Computed values

We ran OFR2 on orthorhombic ClI2Zr (space group Amm2) and found that its calculated band gap is 0.33 eV.

We ran DFT (LDA) on monoclinic BiS2Sb3Te4 (space group Pm) and found that its calculated band gap is 0.18 eV.

When the (010) surface plane of orthorhombic Mo3V3W2 (space group Immm) (8.7 Å slab) is calculated with DFT-HSE06, the calculated band gap is 0.00 eV.

When the (110) surface of Ba5Ag (space group P4/mmm) (5.9 Å film) is calculated with r2SCAN+SOC, the calculated band gap is 0.00 eV.

When trigonal Be2MgP2 (space group P-3m1) is calculated with GW (G0W0 from PBEsol), the calculated band gap is 1.20 eV.

When a two-dimensional structure of monoclinic Bi3Ga2SbTe9 (space group Cm) (layer count 2) is calculated with DFT-HSE06, the calculated band gap is 0.65 eV.

We ran DFT-PBEsol on monoclinic OsRuTe4 (space group P2/m) and found that its calculated band gap is 0.39 eV.

We ran DFT-r2SCAN on the (110) surface of Ca5AuZn4 (space group P4/mmm) (5.1 Å film) and found that its calculated band gap is 0.00 eV.